HSE06 hybrid DFT run on 413 MAX phase AlTi4N3, substitutional S impurity at the N site (S(N)) (site 2 of 2), S doping level: 16.7% finished: computed energy gap between occupied and unoccupied states = 0.000 eV
DFT (PBEsol) run on Ba2GaSnAs [P-1], neutral Sn-on-As antisite, 30-atom cell (remark: doubtful: the moment doesn't fit the electron count, so bands are partly filled on this k-mesh) finished: computed energy gap between occupied and unoccupied states = 0.000 eV